Calculated properties

- freestanding (100)-oriented HfO$_2$ thin film 6 cation layers thick, cut from the ferroelectric orthorhombic Pca2_1 phase, polar axis c, with 1 NH3 taken up on each face per 25 Å² cell: HSE06 on r2SCAN+rVV10 geometries (remark: not checked against measurements) surface energy per unit area (mean of both faces, relative to the crystal and free NH3 at 0 K) 0.88 J/m2, relative energy ΔE taking the bulk m-phase (P21/c) and isolated NH$_3$ at 0 K as zero 303.0 meV per cation, energy of the parent bulk crystal relative to the bulk monoclinic (P21/c) phase 72.4 meV per cation, adsorption energy per NH$_3$ relative to the bare film (negative if favorable) -1.021 eV
- vacuum-separated ZrO$_2$ (100) slab containing 6 cation planes and constructed from the antipolar orthorhombic structure (space group Pbca), indexed on a 10.1 × 5.3 × 5.1 Å cell, with 2 HF taken up on each face per 27 Å² cell: PBEsol on r2SCAN+rVV10 geometries (remark: not checked against measurements) surface energy per unit area (mean of both faces, relative to the crystal and free HF at 0 K) -0.82 J/m2, relative energy ΔE taking the bulk m-phase (P21/c) and isolated HF at 0 K as zero -188.5 meV per cation, energy of the parent bulk crystal relative to the bulk monoclinic (P21/c) phase 41.0 meV per cation, adsorption energy per HF relative to the bare film (negative if favorable) -2.130 eV
- freestanding (111)-oriented Hf$_{0.5}$Zr$_{0.5}$O$_2$ thin film 5 cation layers thick, cut from the ferroelectric orthorhombic Pca2_1 phase, polar axis c, Hf and Zr in alternate planes, with 4 H2O taken up on each face and 1 × (H⁺ taken off on the positive face and H⁺ added on the negative face) per 45 Å² cell: r2SCAN+rVV10 (remark: not checked against measurements) surface energy per unit area (mean of both faces, relative to the crystal and free H2O at 0 K) -0.30 J/m2, relative energy ΔE taking the bulk m-phase (P21/c) and isolated H$_2$O at 0 K as zero -46.3 meV per cation, energy of the parent bulk crystal relative to the bulk monoclinic (P21/c) phase 38.7 meV per cation, ΔE per cell for H$_2$O uptake by the bare film (ΔE < 0 is favorable) -11.119 eV